DFT results

| crystal | space group | case | functional | remark | formation enthalpy [eV] |
|---|---|---|---|---|---|
| GeSi4C2 | Cm, #8 | Ge(i)^{0} defect, 42-atom simulation cell, with respect to the elemental phases | PBEsol | doubtful: the cell isn't fully relaxed | 1.4 |
| CuHgF5 | P-1, #2 | V(F)^{0} defect (next to 2 Cu), 28-atom simulation cell, with respect to the elemental phases | r2SCAN | doubtful: it includes the strain energy of another functional's geometry | 2.2 |
| RbNa2Au3Bi2 | R-3m, #166 | V(Rb)^{0} defect, 32-atom simulation cell, with respect to the elemental phases | MACE-MPA-0 (machine-learned potential) | - | 1.4 |
| cadmium monoxide | I4/m, #87 | V(Cd)^{0} defect, 24-atom cell, Cd-rich growth conditions | PET-OMat-S (machine-learned potential) | - | 4.6 |
| LaPt3Al2 | Cmcm, #63 | La(i)^{0} defect, 24-atom simulation cell, with respect to the elemental phases | PBEsol | - | 1.8 |
| HfTe | P-6m2, #187 | Te(i)^{0} defect, 36-atom cell, Te-rich growth conditions | PET-MAD-S 1.6 (machine-learned potential) | - | 4.6 |
| Zr2TiS6 | P-3m1 | neutral S vacancy (site 1 of 3), 36-atom cell, from the pure elements | r2SCAN+D3(BJ) | - | 2.4 |
| In5Se8 | I-4m2, #119 | In(Se)^{0} defect (3-fold site), 26-atom cell, Se-rich growth conditions | vdW-DF3-opt2 | doubtful: it includes the strain energy of another functional's geometry | 0.4 |